Computed values

## Pb8Se5STe2 (F222)
vdW-DF-cx results
remark: doubtful: it includes the strain energy of another functional's geometry
energy of mixing from Pb4Se3Te and Pb4S3Te in the Fmmm structure: 3.841 meV/atom

## Pb8Se3S3Te2 (F222)
PET-OMat-S (machine-learned potential) results
remark: doubtful: the cell and its end members may not have kept one structure
energy of mixing from Pb4Se3Te and Pb4S3Te in the Fmmm structure: 11.48 meV/atom